First-principles data

crystal & system & functional & remark & result \\
\hline
interstitial O at the (211) twin boundary in θ-CuAl2 & number of solute atoms per unit GB area = 1.36 nm⁻² & DFT-PBEsol & not checked against measurements; may include another fault beside the boundary & segregation energy from the same sort of site in bulk CuAl2 (negative if bound) (most stable site) -0.41 eV \\
a-In–Ga–Zn–O with cation ratio In:Ga:Zn = 2:2:1 & O atom (bonded to 2 In and 1 Ga at 1.84 to 2.14 Å), quenched structure 8, no defects & DFT-r2SCAN & such values missed their lab check; a learned potential made the glass & quadrupole coupling C_Q of ¹⁷O 5.17 MHz; field-gradient asymmetry η 0.29 \\
amorphous SiO2 with 4.1 OH per nm² & tetrakis(dimethylamido)hafnium adsorbed on a full inhibitor layer of bis(dimethylamino)dimethylsilane (bound by SiMe2(NMe2)2 + H* → SiC4H12N* + C2H7N; 2.1 per nm²), less one molecule per cell,, 1.45 nm² cell, gas at 10 Pa & transition-state theory on r²SCAN+rVV10 & not checked against measurements; one patch of a glass that a learned potential made; the reference layer relaxed to a lower form; the slab has a lower form; with estimated vibrations & log10 of the equilibrium fractional coverage by the intact molecule, ignoring reactions (250 °C) -8.8 \\
a-In–Ga–Zn–O with cation ratio In:Ga:Zn = 3:1:2 & O atom (bonded to 1 In and 2 Ga; 2.52 Å from the defect) at interstitial H (charge +1; as a hydroxyl; nearest metals Ga at 2.7 Å, In at 2.8 Å, In at 2.8 Å, In at 2.8 Å and Zn at 2.9 Å) & DFT-r2SCAN & not checked against measurements; a learned potential made the glass; includes a lasting rearrangement of the glass; without the cell's charged background, about 0.2 eV higher per unit of positive charge; with the core hole its sign may differ & initial-state O 1s binding-energy shift (relative to its element's mean in the defect-free film) 0.56 eV; initial-state O 1s binding-energy shift (relative to the same atom without the defect) -0.02 eV \\
a free-standing (111) film of 5 cation layers cut from cubic (Fm-3m) ZrO2 & at -3% biaxial strain, bare, held to its symmetry & one-shot HSE06 on r²SCAN+rVV10 orbitals and geometries & not checked against measurements & energy of the equally strained crystal that it was cut from relative to the bulk monoclinic (P21/c) phase without strain 228.9 meV per cation \\
intermediate of the gas-phase ligand exchange Al(N(CH3)2)3 + AlH3 → AlH(N(CH3)2)2 + AlH2(N(CH3)2) & total spin 0, having both the existing and the new bonds & PBE0-D3(BJ)//ωB97X-D3(BJ) & not checked against measurements & enthalpy at 298 K relative to the separated reactants -179.2 kJ/mol \\
CCHCHCHCHCO on the (111) surface of rhodium & - & RPBE//rev-vdW-DF2 & the same calculation in rev-vdW-DF2 missed its lab check & formation energy (against CH4(g), H2O(g) and H2(g)) 8.14 eV \\
amorphous MgSiO3 & reaction Mg-O + HF → Mg-F + H-O of one molecule with one Mg-O bond, at one 2.02 Å bond picked for a low product, with the attacked Mg bonded to 5 O, and the leaving O to 1 Si and 2 Mg at angles of 91° and 137° to the bond & r²SCAN on r²SCAN+rVV10 geometries & barely checked against measurements; a learned potential made the glass; other bonds change too; probably about 0.2 eV too low, to judge by coupled cluster on molecules; the search is unsure in glasses with a metal; a higher saddle may lie on the way; counted from a lower form of the glass & transition-state energy (relative to the free gas and the empty glass) 0.06 eV \\